Computed values

1. aragonite calcium carbonate (Pnma, #62): GGA-PBEsol m_e* 1.03 m0
2. Y3O4Cl (P4/mmm, #123): GGA-PBEsol m_e* 0.50 m0